DFT results

When Ti4Ta2Mo in P-1 is calculated with r2SCAN, the absorption cross section per unit volume of a small sphere in water from 400 to 700 nm is 14 μm²/μm³ and the absorption cross section per unit volume of a small sphere in water from 700 to 1350 nm is 4.3 μm²/μm³.
We ran r2SCAN on Lu3B5O12 in Pmna and found that its first-neighbor distance r(B–O) is 1.40 angstrom and its first-neighbor distance r(Lu–O) is 2.16 angstrom.
We ran r2SCAN on BaIrIn5 in P4/mmm and found that its electron occupation of the 5p subshell per indium atom is 2.0 and its occupied In 5p band centre relative to E_F is -2.72 eV.
When TlHgZrF7 in Cmcm is calculated with HSE06, the calculated E_g (direct) is 5.50 eV, the calculated fundamental gap including spin–orbit effects is 5.39 eV and the calculated min. direct gap (incl. SOC) is 5.48 eV.